Calculated properties

AM05 gives the (111) fluorite-type CoSi₂ surface in Fm3̄m, #225 (12.3 Å slab) a DOS within ~0.2 eV of EF of 0.515 states/eV per atom.
revPBE predicts that a (0001)-oriented slab of Pb (t ≈ 12 Å, outermost Pb atoms replaced with Li) (remark: doubtful) has a DOS within ~0.2 eV of EF of 0.692 states/eV per atom.